Calculated properties

At the r²SCAN level, a Ga atom (bonded to 5 O; 3.37 Å from the defect) at an O vacancy (charge 0; the missing O was bonded to 1 Ga and 3 Zn; nearest metals Zn at 1.6 Å, Ga at 1.6 Å, Zn at 1.8 Å, Ga at 3.0 Å and Zn at 3.0 Å) in amorphous Ga-Zn oxide (Ga:Zn = 1:1) (remark: such values missed their lab check; a learned potential made the glass) shows a C_Q (e²qQ/h) of ⁷¹Ga of 10.9 MHz and a quadrupolar asymmetry parameter η_Q of 0.55.
At the LAK on r2SCAN geometries level, a Ga atom (bonded to 6 O; to 5 O without the defect; 3.99 Å from the defect) at an O vacancy (charge 0; the missing O was bonded to 1 In and 2 Zn; nearest metals Zn at 1.8 Å, In at 1.8 Å, Zn at 1.8 Å, In at 3.4 Å and In at 3.4 Å) in a-InGaZnO (In:Ga:Zn = 1:3:2) (remark: such values missed their lab check; a learned potential made the glass) shows a C_Q (e²qQ/h) of ⁷¹Ga of -21.4 MHz.
At the r2SCAN with semicore states level, a Ga atom (bonded to 4 O at 1.82 to 1.90 Å) in amorphous Ga-Zn oxide (Ga:Zn = 2:1) (defect-free, quenched sample 8) (remark: such values missed their lab check; a learned potential made the glass) shows a C_Q (e²qQ/h) of ⁷¹Ga of 15.9 MHz.
At the HSE06 on r2SCAN geometries level, a Ga atom (bonded to 4 O; 3.28 Å from the defect) at an O vacancy (charge 0; the missing O was bonded to 2 Ga and 1 Zn; nearest metals Ga at 1.2 Å, Ga at 1.6 Å, Zn at 2.5 Å, Ga at 3.1 Å and Ga at 3.3 Å) in amorphous Ga-Zn oxide (Ga:Zn = 5:1) (remark: such values missed their lab check; a learned potential made the glass) shows a C_Q (e²qQ/h) of ⁷¹Ga of 17.6 MHz.
At the HSE06 on r2SCAN geometries level, a Ga atom (bonded to 4 O; 3.62 Å from the defect) at an O vacancy holding two H (charge 0; as two H on metals; the missing O was bonded to 3 Ga; nearest metals Ga at 1.9 Å, Ga at 1.9 Å, Ga at 2.1 Å, Ga at 3.1 Å and Ga at 3.6 Å) in amorphous In-Ga-O with In:Ga = 1:5 (remark: such values missed their lab check; a learned potential made the glass) shows a C_Q (e²qQ/h) of ⁷¹Ga of -19.6 MHz.
According to r²SCAN, a Ga atom (bonded to 4 O; 3.05 Å from the defect) at an O vacancy holding one H (charge +1; as H on metal; the missing O was bonded to 1 In and 2 Ga; nearest metals Ga at 1.8 Å, In at 2.3 Å, Zn at 2.8 Å, Zn at 2.8 Å and Zn at 3.1 Å) in a-InGaZnO (In:Ga:Zn = 1:2:1) (remark: such values missed their lab check; a learned potential made the glass) has a C_Q (e²qQ/h) of ⁷¹Ga of 8.2 MHz and a quadrupolar asymmetry parameter η_Q of 0.88.
At the HSE06 on r2SCAN geometries level, a Ga atom (bonded to 5 O; to 4 O without the defect; 3.25 Å from the defect) at an O vacancy with one H 3.6 Å away (charge -1; as H on metal; the missing O was bonded to 2 In and 1 Zn; the metals nearest to the vacant site are Zn at 1.4 Å, Ga at 1.5 Å, In at 2.4 Å, Zn at 2.9 Å and Zn at 3.5 Å) in amorphous InGaZnO4 cooled from the melt at 3 K/ps (remark: such values missed their lab check; a learned potential made the glass; metals trap two of the electrons, and in HSE06 such forms are almost never as stable as charge +1) shows a C_Q (e²qQ/h) of ⁷¹Ga of 12.7 MHz.
At the r2SCAN with semicore states level, a Ga atom (bonded to 5 O at 1.88 to 2.02 Å) in amorphous In-Ga-Zn oxide (In:Ga:Zn = 1:4:1) (defect-free, quenched sample 7) (remark: such values missed their lab check; a learned potential made the glass; the sign means little, as η is near 1) shows a C_Q (e²qQ/h) of ⁷¹Ga of 8.5 MHz.
According to HSE06 on r2SCAN geometries, a Ga atom (bonded to 4 O; 3.07 Å from the defect) at an O vacancy holding one H (charge +1; as H on metal; the missing O was bonded to 3 Ga; nearest metals Ga at 2.0 Å, Ga at 2.0 Å, Ga at 2.2 Å, Ga at 3.1 Å and Ga at 3.3 Å) in Ga2O3 in the amorphous state (remark: such values missed their lab check; a learned potential made the glass) has a C_Q (e²qQ/h) of ⁷¹Ga of -19.9 MHz.
At the LAK on r2SCAN geometries level, a Ga atom (bonded to 4 O; 3.46 Å from the defect) at an O vacancy (charge 0; the missing O was bonded to 2 Ga and 2 Zn; nearest metals Ga at 1.5 Å, Zn at 1.5 Å, Ga at 1.9 Å, Zn at 2.9 Å and Ga at 3.5 Å) in amorphous Ga-Zn-O with Ga:Zn = 1:2 (remark: such values missed their lab check; a learned potential made the glass) shows a C_Q (e²qQ/h) of ⁷¹Ga of 13.5 MHz.
At the LAK on r2SCAN geometries level, a Ga atom (bonded to 4 O; 3.67 Å from the defect) at interstitial H (charge -1; as H on metal; nearest metals Ga at 1.6 Å, In at 2.5 Å, Ga at 2.7 Å, Ga at 2.8 Å and In at 3.5 Å) in amorphous In-Ga-O with In:Ga = 1:2 (remark: such values missed their lab check; a learned potential made the glass; usually not the lowest form at this charge; includes a lasting rearrangement of the glass) shows a C_Q (e²qQ/h) of ⁷¹Ga of 13.3 MHz.
At the LAK on r2SCAN geometries level, a Ga atom (bonded to 5 O at 1.86 to 2.09 Å) in a-InGaZnO (In:Ga:Zn = 2:3:1) (defect-free, melt-quenched sample 8) (remark: such values missed their lab check; a learned potential made the glass) shows a C_Q (e²qQ/h) of ⁷¹Ga of -19.9 MHz.
At the LAK on r2SCAN geometries level, a Ga atom (bonded to 4 O at 1.80 to 1.87 Å) in amorphous In-Ga-O with In:Ga = 1:1 (defect-free, melt-quenched sample 7) (remark: such values missed their lab check; a learned potential made the glass) shows a C_Q (e²qQ/h) of ⁷¹Ga of -19.3 MHz.
At the LAK on r2SCAN geometries level, a Ga atom (bonded to 5 O; 2.40 Å from the defect) at interstitial H (charge -1; as a hydroxyl; nearest metals Ga at 2.4 Å, In at 2.5 Å, In at 2.7 Å, In at 2.9 Å and In at 3.0 Å) in amorphous In-Ga-O with In:Ga = 2:1 (remark: such values missed their lab check; a learned potential made the glass; the structure isn't a minimum in HSE06; it may ionize in a larger cell; metals trap two of the electrons, and in HSE06 such forms are almost never as stable as charge +1) shows a C_Q (e²qQ/h) of ⁷¹Ga of 13.1 MHz.
According to LAK on r2SCAN geometries, a Ga atom (bonded to 4 O; 3.45 Å from the defect) at an O vacancy with one H 2.1 Å away (charge -1; as H on metal; the missing O was bonded to 2 In and 1 Ga; the metals nearest to the vacant site are Ga at 1.5 Å, In at 1.7 Å, In at 2.3 Å, Ga at 3.8 Å and In at 3.9 Å) in a-InGaZnO (In:Ga:Zn = 2:1:1) (remark: such values missed their lab check; a learned potential made the glass; metals trap two of the electrons, and in HSE06 such forms are almost never as stable as charge +1) has a C_Q (e²qQ/h) of ⁷¹Ga of 20.0 MHz.
At the HSE06 on r2SCAN geometries level, a Ga atom (bonded to 4 O; 3.65 Å from the defect) at an O vacancy holding one H (charge +1; as H on metal; the missing O was bonded to 2 In and 2 Ga; nearest metals Ga at 1.9 Å, In at 2.3 Å, Ga at 2.4 Å, In at 2.5 Å and Ga at 3.4 Å) in amorphous In-Ga-O with In:Ga = 3:1 (remark: such values missed their lab check; a learned potential made the glass; the structure isn't a minimum in HSE06; includes a lasting rearrangement of the glass) shows a C_Q (e²qQ/h) of ⁷¹Ga of 22.8 MHz.
At the r²SCAN level, a Ga atom (neighbours O at 1.84, 1.84 and 1.86 Å; H at 1.58 Å; nearest metal Zn at 2.84 Å; 1.58 Å from the defect) at an O vacancy holding two H (charge 0; as two H on metals; the missing O was bonded to 1 Ga and 3 Zn; nearest metals Zn at 1.6 Å, Ga at 2.0 Å, Zn at 2.2 Å, Zn at 2.3 Å and Ga at 3.3 Å) in amorphous Ga-Zn-O with Ga:Zn = 1:5 (remark: such values missed their lab check; a learned potential made the glass) shows a C_Q (e²qQ/h) of ⁷¹Ga of -17.1 MHz and a quadrupolar asymmetry parameter η_Q of 0.66.
At the r²SCAN level, a Ga atom (bonded to 4 O; 3.21 Å from the defect) at an O vacancy holding one H (charge +1; as H on metal; the missing O was bonded to 1 In, 1 Ga and 1 Zn; nearest metals Ga at 1.7 Å, In at 2.3 Å, Zn at 2.4 Å, In at 3.3 Å and Zn at 3.3 Å) in amorphous In-Ga-Zn oxide (In:Ga:Zn = 2:1:2) (remark: such values missed their lab check; a learned potential made the glass) shows a C_Q (e²qQ/h) of ⁷¹Ga of -14.7 MHz and a quadrupolar asymmetry parameter η_Q of 0.19.